TiC in Fm-3m, Ar in an interstitial position, alternative low-energy site, Ar kicks out a host C atom and occupies its site, coordinated by 6 Ti and 12 C, 0.04 Å from the nearest ideal C position, with host C displaced off-lattice by PBEsol on rescaled r2SCAN geometries (remark: not checked against measurements; the lowest interstitial has a host atom off its site, which may take a high barrier to reach) → energy above the r2SCAN ground-state configuration (Ar coordinated by 6 Ti and 4 C, host C displaced from its lattice position, ZPE not included) 0.05 eV
Pd in Fm-3m, He in an interstitial position, another low-energy configuration, He with 3 neighboring Pd, 1.42 Å from the closest Pd site of the perfect crystal by r2SCAN+rVV10 on rescaled r2SCAN geometries (remark: not checked against measurements; run without spin, though r2SCAN would give the crystal moments) → relative energy E_rel with respect to the site most favoured by r2SCAN (He with 6 neighbouring Pd, no zero-point correction) 0.13 eV
PtAl2 in Fm-3m, O in an interstitial position, other low-lying O configuration, 3 Al nearest neighbours, Pt atoms displaced from ideal positions, 1.15 Å to nearest ideal Pt site by r2SCAN+rVV10 on rescaled r2SCAN geometries (remark: not checked against measurements; the lowest interstitial has a host atom off its site, which may take a high barrier to reach) → energy above the r2SCAN most stable configuration, 3-fold Al-coordinated O with host Pt shifted from its lattice positions, ZPE not included 0.01 eV
ZrB2 in P6/mmm, interstitial O, another low site, O next to 1 B, 1.29 Å from the nearest ideal B site by r2SCAN+rVV10 on rescaled r2SCAN geometries (remark: not checked against measurements) → relative energy E_rel with respect to the site most favoured by r2SCAN (O with 2 neighbouring B, no zero-point correction) 0.11 eV
NbC in Fm-3m, O in an interstitial position, alternative low-energy site, O kicks out a host C atom and occupies its site, coordinated by 6 Nb and 1 C, 0.36 Å from the nearest ideal C position, with host C displaced off-lattice by r2SCAN+rVV10 on rescaled r2SCAN geometries (remark: not checked against measurements) → energy above the r2SCAN ground-state configuration (O coordinated by 6 Nb and 1 C, host C displaced from its lattice position, ZPE not included) 0.09 eV
MoN in Pnma, P in an interstitial position, alternative low-energy site, P kicks out a host N atom and occupies its site, coordinated by 6 Mo and 7 N, 0.07 Å from the nearest ideal N position, with host N displaced off-lattice by RPBE on rescaled r2SCAN geometries (remark: not checked against measurements; the small cell strains the interstitial, raising its energy) → energy above the r2SCAN ground-state configuration (P coordinated by 6 Mo and 7 N, host N displaced from its lattice position, ZPE not included) 0.22 eV
Ta2C in P-3m1, Cl in an interstitial position, another low-lying site, Cl displaces C and occupies its site, adjacent to 6 Ta (host C off the lattice sites), 0.01 Å from the nearest ideal C site by r2SCAN (remark: not checked against measurements; the lowest interstitial has a host atom off its site, which may take a high barrier to reach) → energy above the r2SCAN most stable configuration, 6-fold Ta-coordinated Cl with host C shifted from its lattice positions, ZPE not included 0.03 eV
Ni3Si in Pm-3m, Ar in an interstitial position, alternative low-energy site, Ar kicks out a host Si atom and occupies its site, coordinated by 10 Ni and 2 Si, 0.53 Å from the nearest ideal Si position, with host Si displaced off-lattice by r2SCAN (remark: not checked against measurements; the lowest interstitial has a host atom off its site, which may take a high barrier to reach; the small cell strains the interstitial, raising its energy) → energy relative to r2SCAN's most stable site (Ar next to 11 Ni and 1 Si, one Si atom moved onto a site of Ni, host Ni displaced off the lattice sites), without zero-point energy 0.07 eV
RhSi in Pnma, P in an interstitial position, alternative low-energy site, P kicks out a host Si atom and occupies its site, coordinated by 6 Rh and 2 Si, 0.07 Å from the nearest ideal Si position, with host Si displaced off-lattice by RPBE on rescaled r2SCAN geometries (remark: not checked against measurements; the lowest interstitial has a host atom off its site, which may take a high barrier to reach) → energy above the r2SCAN ground-state configuration (P coordinated by 6 Rh and 2 Si, host Si displaced from its lattice position, ZPE not included) -0.01 eV